According to r2SCAN+rVV10, a gain peak (mostly the O-H stretch of hydrogen-bonded OH bonded to two Al and Hf; the higher in wavenumber of 2 such) in the infrared difference spectrum (after less before, reacting groups only, field normal to the surface, 20 cm-1 line width) of the step O-H* + HfBr4 → O-HfBr3* + HBr on hydroxylated α-Al2O3(0001) (15.3 bridging OH/nm²) (1.4 nm² cell) (remark: not checked against measurements; the product may have lower forms) has an integrated absorption intensity A gained per cell, as for one IR line of equal height of 6.5 km/mol.
According to r2SCAN+rVV10, a gain peak (mostly the O-H stretch of OH bonded to Ge) in the infrared difference spectrum (after less before, reacting groups only, field normal to the surface, 20 cm-1 line width) of the step O-H* + HfCl4 → O-HfCl3* + HCl on OH/H-terminated Ge(100)-(2×1) (one of each per dimer, all OH on the same side of the dimer row) (1.3 nm² cell) (remark: not checked against measurements; the product may have lower forms) has an integrated absorption intensity A gained per cell, as for one IR line of equal height of 5.3 km/mol.
According to r2SCAN+rVV10, a gain peak (mostly the C-H stretch of CH bonded to two C and Ru) in the infrared difference spectrum (after less before, reacting groups only, field normal to the surface, 20 cm-1 line width) of the step Ru(EtCp)2 → C14H17Ru* + H* (Ru(EtCp)2 dissociates at a C-H bond of an ethyl's CH3) on Ir(111) with no preadsorbed species (1.0 nm² cell) (remark: not checked against measurements; the product may have lower forms) has an integrated absorption intensity A gained per cell, as for one IR line of equal height of 5.7 km/mol.
At the r2SCAN+rVV10 level, a gain peak (mostly the Ge-H stretch of GeH bonded to three Si) in the infrared difference spectrum (after less before, reacting groups only, field normal to the surface, 20 cm-1 line width) of the step AsH3(g) → AsH2* + H* (at the two atoms of one dimer (bare Si and bare Ge)) on clean, 2×1-reconstructed (001) face of silicon (2.4 nm² cell) (remark: not checked against measurements; the product may have lower forms) shows an integrated absorption intensity A gained per cell, as for one IR line of equal height of 18 km/mol.
At the r2SCAN+rVV10 level, a gain peak (mostly the antisymmetric C-H stretch of CH3 bonded to Zn) in the infrared difference spectrum (after less before, reacting groups only, field normal to the surface, 20 cm-1 line width) of the step Zn(CH3)2(g) + H* → ZnCH3* + CH4(g) (at a surface P atom; with one H on each dimer) on H-covered In0.5Ga0.5P(001)-2×2 (1.3 nm² cell) (remark: not checked against measurements; the product may have lower forms) shows an integrated absorption intensity A gained per cell, as for one IR line of equal height of 1.4 km/mol.
According to r2SCAN+rVV10, a gain peak (mostly the antisymmetric C-H stretch of CH3 bonded to N; the 2nd highest in wavenumber of 3 such) in the infrared difference spectrum (after less before, reacting groups only, field normal to the surface, 20 cm-1 line width) of the step N-H* + Hf(NMe2)4 → N-Hf(NMe2)3* + HNMe2 on AlN(10-10), with one NH2 on each top Al and one H on each top N (0.9 nm² cell) (remark: not checked against measurements; noisy force constants; the product may have lower forms) has an integrated absorption intensity A gained per cell, as for one IR line of equal height of 23 km/mol.
According to r2SCAN+rVV10, a gain peak (mostly the symmetric N-H stretch of NH2 bonded to two Rh) in the infrared difference spectrum (after less before, reacting groups only, field normal to the surface, 20 cm-1 line width) of the step N2H4 → NH2* + NH2* (N2H4 dissociates at its N-N bond) on Rh(111) with no preadsorbed species (1.0 nm² cell) (remark: not checked against measurements; the product may have lower forms) has an integrated absorption intensity A gained per cell, as for one IR line of equal height of 3.0 km/mol.
According to r2SCAN+rVV10, a gain peak (mostly the O-H stretch of hydrogen-bonded OH bonded to Si) in the infrared difference spectrum (after less before, reacting groups only, field normal to the surface, 20 cm-1 line width) of the step O-Mo(NMe2)3* → O-MoH(NMe2)2* + MeN=CH2 (earlier: Mo(NMe2)4 binds at O-H and loses NMe2 as HNMe2) on OH-terminated α-cristobalite SiO2(101) with 4.9 single Si-OH groups per nm² (1.6 nm² cell) (remark: not checked against measurements; the product may have lower forms) has an integrated absorption intensity A gained per cell, as for one IR line of equal height of 240 km/mol.
According to r2SCAN+rVV10, a gain peak (mostly the O-H stretch of weakly hydrogen-bonded OH bonded to Si) in the infrared difference spectrum (after less before, reacting groups only, field normal to the surface, 20 cm-1 line width) of the step O-H* + MoO2Cl2 → O-MoO2Cl* + HCl on OH-terminated 4H-SiC(0001) (one OH per surface Si atom) (1.0 nm² cell) (remark: not checked against measurements; an idealized termination; the product may have lower forms) has an integrated absorption intensity A gained per cell, as for one IR line of equal height of 49 km/mol.